Formula, Space group, Theory, Result
francium osmium oxide Fr₅OsO₆, C2/m, DFT (r2SCAN), mean Bader effective charge QB of Fr 0.84 e; mean Bader effective charge QB of Os 2.70 e; mean Bader effective charge QB of O -1.15 e
potassium tin oxide K₂SnO₂, P2₁2₁2₁, DFT (r2SCAN), mean Bader effective charge QB of K 0.81 e; mean Bader effective charge QB of Sn 1.14 e; mean Bader effective charge QB of O -1.38 e
calcium iron arsenide Ca₂Fe₁₂As₇, Pm, DFT (r2SCAN), mean Bader effective charge QB of Ca 1.34 e; mean Bader effective charge QB of Fe 0.41 e; mean Bader effective charge QB of As -1.09 e
cesium manganese scandium sulfide CsMnScS₃, Cmcm, r²SCAN+rVV10, mean Bader effective charge QB of Cs 0.82 e; mean Bader effective charge QB of Mn 1.12 e; mean Bader effective charge QB of Sc 1.87 e; mean Bader effective charge QB of S -1.27 e
lead oxide Pb₂O₃, Cmcm, r²SCAN+rVV10, mean Bader effective charge QB of Pb 1.73 e; mean Bader effective charge QB of O -1.15 e
BaAg2SbTe4, I222, r²SCAN+rVV10, mean Bader effective charge QB of Ag 0.13 e; mean Bader effective charge QB of Ba 1.43 e; mean Bader effective charge QB of Sb 0.56 e; mean Bader effective charge QB of Te -0.56 e
intermetallic Hf₂Pt, I4/mmm, DFT (r2SCAN), mean Bader effective charge QB of Pt -1.81 e
magnesium antimonide MgSb, Pbca, r²SCAN+rVV10, mean Bader effective charge QB of Mg 1.53 e; mean Bader effective charge QB of Sb -1.53 e
NiCuSb4, P21/c, DFT (r2SCAN), mean Bader effective charge QB of Ni -0.28 e; mean Bader effective charge QB of Cu -0.13 e; mean Bader effective charge QB of Sb 0.10 e
gallium tin fluoride Ga₂SnF₈, P3̄m1, DFT (r2SCAN), mean Bader effective charge QB of Ga 2.19 e; mean Bader effective charge QB of Sn 1.75 e; mean Bader effective charge QB of F -0.77 e
Al2 Cl2 O5 Sr3, P2₁2₁2₁, DFT (r2SCAN), mean Bader effective charge QB of Sr 1.63 e; mean Bader effective charge QB of Al 2.56 e; mean Bader effective charge QB of O -1.67 e; mean Bader effective charge QB of Cl -0.84 e
Pd7Cu2Ag3, Fmmm, DFT (r2SCAN), mean Bader effective charge QB of Pd -0.13 e; mean Bader effective charge QB of Cu 0.29 e; mean Bader effective charge QB of Ag 0.11 e
intermetallic HfTiIrCu, F4̄3m, DFT (r2SCAN), mean Bader effective charge QB of Hf 1.65 e; mean Bader effective charge QB of Ti 1.44 e; mean Bader effective charge QB of Ir -2.40 e; mean Bader effective charge QB of Cu -0.69 e
intermetallic Sc₈Zn₂In, C2/m, DFT (r2SCAN), mean Bader effective charge QB of Zn -2.35 e; mean Bader effective charge QB of In -2.31 e
promethium gold oxide Pm₃AuO₆, P1̄, DFT (r2SCAN), mean Bader effective charge QB of Pm 2.19 e; mean Bader effective charge QB of Au 1.09 e; mean Bader effective charge QB of O -1.28 e
Pa2 Rb1 S8 Sb1, Cm, r²SCAN+rVV10, mean Bader effective charge QB of Rb 0.82 e; mean Bader effective charge QB of Pa 2.33 e; mean Bader effective charge QB of Sb 1.26 e; mean Bader effective charge QB of S -0.84 e
lanthanum palladium gallium boride La₂Pd₆GaB, Pmmn, DFT (r2SCAN), mean Bader effective charge QB of La 1.62 e; mean Bader effective charge QB of Pd -0.59 e; mean Bader effective charge QB of Ga 0.19 e; mean Bader effective charge QB of B 0.13 e
rubidium scandium fluoride Rb₂Sc₃F₁₁, P2₁/m, DFT (r2SCAN), mean Bader effective charge QB of Rb 0.92 e; mean Bader effective charge QB of Sc 2.26 e; mean Bader effective charge QB of F -0.79 e
potassium sodium thorium selenide K₂Na₂ThSe₄, C2/m, r²SCAN+rVV10, mean Bader effective charge QB of K 0.81 e; mean Bader effective charge QB of Na 0.83 e; mean Bader effective charge QB of Th 2.26 e; mean Bader effective charge QB of Se -1.38 e
FeSi-type OsSi, -, DFT (r2SCAN), mean Bader effective charge QB of Os -1.28 e; mean Bader effective charge QB of Si 1.28 e
intermetallic YPd₄Ga₆, P6̄m2, DFT (r2SCAN), mean Bader effective charge QB of Y 1.78 e; mean Bader effective charge QB of Pd -0.94 e; mean Bader effective charge QB of Ga 0.33 e
zirconium nickel platinum arsenide Zr₃Ni₂Pt₂As₄, Pm, DFT (r2SCAN), mean Bader effective charge QB of Zr 1.68 e; mean Bader effective charge QB of Ni -0.19 e; mean Bader effective charge QB of Pt -0.87 e; mean Bader effective charge QB of As -0.73 e
cubic perovskite BaBiO₃, -, DFT (r2SCAN), mean Bader effective charge QB of Ba 1.62 e; mean Bader effective charge QB of Bi 2.24 e; mean Bader effective charge QB of O -1.28 e
bismuth tin selenide BiSn₅Se₆, C2/m, r²SCAN+rVV10, mean Bader effective charge QB of Bi 0.93 e; mean Bader effective charge QB of Sn 0.88 e; mean Bader effective charge QB of Se -0.88 e